Simulation summary

r2SCAN+rVV10//rev-vdW-DF2 run on dissociation of adsorbed Hf(HN(CH3)2)(NH) into adsorbed Hf(NH) and adsorbed HN(CH3)2 on Hf/N-terminated HfN(100) (remark: this method puts whole depositions too far uphill; the program warned about an electronic state) finished: energy change of the surface reaction, each species adsorbed on its own = 0.12 eV
optB88-vdW//r2SCAN+rVV10 run on bare Cu(111), reaction Ru(dmbd)(CO)3 → Ru(dmbd)(CO)2* + CO* (Ru(dmbd)(CO)3 = tricarbonyl(2,3-dimethylbutadiene)ruthenium) at a full inhibitor layer of butanethiol (bound by BuSH → C4H9S* + ½ H2; 6.1 per nm²), less one molecule per cell,, 1.48 nm² cell (remark: not checked against measurements; the inhibitors move aside, over an unknown barrier) finished: reaction energy to the adsorbed products, relative to the separated reactants = 0.81 eV
optB88-vdW//r2SCAN+rVV10 run on amorphous Si3N4 with 4.3 NH2 and 4.3 NH per nm², carrying the product of Mo(C6H6)2 → Mo(C6H6)* + C6H6, reaction Mo(C6H6)* + H2 → Mo(H2)* + C6H6 (with the co-reactant's H-H bond parted), 1.16 nm² cell (remark: not checked against measurements; its edge-sharing tetrahedra may be unusually reactive; one patch of a glass that a learned potential made; the precursor's own reaction is doubtful; the slab has a lower form) finished: overall energy change of reaction from isolated reactants to isolated products = 2.40 eV
HSE06-D3(BJ)//r2SCAN+rVV10 run on a-SiO2 with chemisorbed Mo(NMe2)3 (OH: 4.1 nm⁻², bound through O, formed from Mo(NMe2)4 + O-H* with HNMe2 released), reaction Mo(NMe2)3* + H2 → MoH(NMe2)2* + HNMe2, surface cell area 1.45 nm² (remark: not checked against measurements; one patch of a glass that a learned potential made; the slab has a lower form) finished: reaction energy to the adsorbed products, relative to the separated reactants = 0.21 eV
optB88-vdW//rev-vdW-DF2 run on CH3C(CH2)N* → CH3C(CH)N* + H* on Mo(111) (remark: not checked against measurements) finished: energy change of the surface reaction, each species adsorbed on its own = -0.63 eV
HSE06-D3(BJ)//r2SCAN+rVV10 run on hydroxylated m-ZrO2(-111) with 4.5 bridging OH groups per nm², reaction O-H* + ZrCp(NMe2)3 → O-Zr(NMe2)3* + CpH (first ligand exchange), 1.33 nm² supercell (remark: not checked against measurements) finished: reaction energy after desorption of the gaseous product, relative to the separated reactants = -2.66 eV, energy of the adsorbed products relative to the separated reactants, before desorption = -3.47 eV, energy needed to release the adsorbed product into the gas phase = 0.81 eV
HSE06-D3(BJ)//r2SCAN+rVV10 run on Cu2O(100) surface bearing 5.6 bridging OH groups per nm², representing the native oxide of copper, reaction O-H* + Mo(NMe2)4 → O-Mo(NMe2)3* + HNMe2 (Mo(NMe2)4 = tetrakis(dimethylamido)molybdenum), surface cell area 1.43 nm² (remark: not checked against measurements) finished: reaction energy to the adsorbed products, relative to the separated reactants = -1.81 eV, overall energy change of reaction from isolated reactants to isolated products = -1.46 eV, energy cost of desorbing the volatile by-product = 0.36 eV
optB88-vdW//rev-vdW-DF2 run on surface reaction Mo(NH3)(CO)2(ads) → Mo(CO)2(ads) + NH3(ads) on Mo/N-terminated β-Mo2N(001) (remark: this method puts whole depositions too far uphill; the surface itself rearranges; the program warned about an electronic state) finished: energy change of the surface reaction, each species adsorbed on its own = 0.12 eV
rev-vdW-DF2//r2SCAN+rVV10 run on Ti(0001) with 0.8 I/nm² on the terrace, etch step *TiI2 + *I → TiI3(g) (the Ti is an adatom, and takes I from the terrace), 1.19 nm² supercell (remark: not checked against measurements; its electronic state is in doubt; r2SCAN+rVV10's magnetism here may be an artefact) finished: energy of reaction to the adsorbed products, desorption energy not included = 0.10 eV
rev-vdW-DF2 run on reaction N(CH3)2(a) → CH3NCH2(a) + H(a) on RhSi(011) in the MnP structure with Si termination (axes b < a < c) (remark: not checked against measurements) finished: energy change of the surface reaction, each species adsorbed on its own = 0.55 eV
optB88-vdW//rev-vdW-DF2 run on reaction C2H6* → 2 CH3* on Al-terminated θ-CuAl2(001) (remark: not checked against measurements) finished: energy change of the surface reaction, each species adsorbed on its own = -0.23 eV
r2SCAN+rVV10 run on H-terminated Si(111) with one H per top-layer Si atom, etch step (*Si)SiBr3 + Br(g) → *Si• + SiBr4(g) (Br• breaking the last Si-Si back bond), 1.15 nm² supercell (remark: not checked against measurements; its electronic state is in doubt; without the halogen atom's spin-orbit coupling) finished: ΔE from separated reactants to adsorbed products, prior to desorption = -1.31 eV
rev-vdW-DF2 run on dissociation of adsorbed Al(CH3)2Br into Al(CH3)2* and Br* on Al-terminated Al3Ti(110) (remark: this method puts whole depositions too far uphill; an adsorbate has partly split) finished: energy change of the surface reaction, each species adsorbed on its own = -0.05 eV
optB88-vdW//rev-vdW-DF2 run on splitting of surface-bound SiH2N(C(CH3)(NCH(CH3)2))(CH(CH3)2) into surface-bound SiH2 and N,N'-diisopropylacetamidinate fragments on the Si-terminated (111) face of CoSi2, iPr-amd: N,N'-diisopropylacetamidinate (remark: not checked against measurements) finished: energy change of the surface reaction, each species adsorbed on its own = 0.18 eV
RPBE//rev-vdW-DF2 run on reaction TaCp(CO)4* + H* → Ta(CO)4* + CpH* on Si-terminated TaSi2(10-12) (remark: this method puts whole depositions too far uphill; the surface itself rearranges) finished: energy change of the surface reaction, each species adsorbed on its own = -0.98 eV
optB88-vdW//r2SCAN+rVV10 run on unpassivated (010)-oriented NiSi (Pnma axes, with b the smallest lattice constant), reaction MoCl5 → MoCl4* + Cl*, surface cell area 1.13 nm² (remark: not checked against measurements; the slab has a lower form) finished: reaction energy to the adsorbed products, relative to the separated reactants = -4.06 eV
rev-vdW-DF2//r2SCAN+rVV10 run on H-terminated Ge(001)-(2×1) except at the reaction site, reaction SiH3* + H* → SiH2* + H2(g) (elimination from an adsorbed fragment; the group's H leaves with the other site's H) at neighbouring atoms of two dimers in one row (Ge-SiH3 and Ge-H), 2.56 nm² supercell (remark: not checked against measurements; the path's product lies well above the lowest) finished: reaction energy with products at infinite separation = 1.75 eV, E_rxn, adsorbed final state, no desorption = 1.70 eV, energy needed to release the adsorbed product into the gas phase = 0.05 eV
optB88-vdW//r2SCAN+rVV10 run on amorphous TiO2 with 4.1×10¹⁴ OH/cm², reaction C4H9S* → C4H8 + S* + H* at a full inhibitor layer of butanethiol (bound by BuSH + OH* → C4H9S* + H2O; 2.7 per nm²), surface cell area 1.46 nm² (remark: r2SCAN+rVV10 missed its lab check on layers' densities and losses; one patch of a glass that a learned potential made; other bonds change too) finished: ΔE_r (products adsorbed on the surface) = 1.17 eV, energy of reaction to the separated products = 1.96 eV, energy cost of desorbing the volatile by-product = 0.80 eV
rev-vdW-DF2 run on the reaction NH3* → NH2* + H* on Ir(111) precovered with 7.8 F per nm², 1.03 nm² cell (remark: not checked against measurements) finished: energy change of the surface reaction, each species adsorbed on its own = 1.20 eV
rev-vdW-DF2//r2SCAN+rVV10 run on amorphous WO3 with 4.1 OH/nm² (model of the native oxide on W), reaction O-H* + MoOF4 → O-MoOF3* + HF, surface cell area 1.46 nm² (remark: not checked against measurements; one patch of a glass that a learned potential made) finished: reaction energy to the adsorbed products, relative to the separated reactants = -0.46 eV, overall energy change of reaction from isolated reactants to isolated products = 0.46 eV, energy of the separated products relative to the separated reactants, with surface annealing = -0.04 eV, energy cost of desorbing the volatile by-product = 0.92 eV
RPBE//rev-vdW-DF2 run on reaction TiHF3* + H* → TiF3* + H2* on Al-terminated γ-TiAl(110) (remark: this method puts whole depositions too far uphill; may include the slab's own magnetism) finished: energy change of the surface reaction, each species adsorbed on its own = 0.92 eV
r2SCAN+rVV10//rev-vdW-DF2 run on Br atom transfer from adsorbed SiBr3N(CH3)2 to the Si-terminated (112) surface of tetragonal MoSi2, leaving SiBr2N(CH3)2* (remark: not checked against measurements) finished: energy change of the surface reaction, each species adsorbed on its own = -1.64 eV
rev-vdW-DF2 run on COOH* fragmentation step giving CO* + OH* on an W(110) slab (remark: not checked against measurements) finished: energy change of the surface reaction, each species adsorbed on its own = -1.08 eV
r2SCAN+rVV10 run on a-Si2N2O (NH2: 1.7 nm⁻², OH: 3.4 nm⁻², NH: 3.4 nm⁻²), reaction O-H* + MoF6 → O-MoF5* + HF, surface cell area 1.18 nm² (remark: not checked against measurements; its edge-sharing tetrahedra may be unusually reactive; one patch of a glass that a learned potential made; the slab has a lower form) finished: reaction energy to the adsorbed products, relative to the separated reactants = -1.19 eV, overall energy change of reaction from isolated reactants to isolated products = -0.57 eV, energy cost of desorbing the volatile by-product = 0.63 eV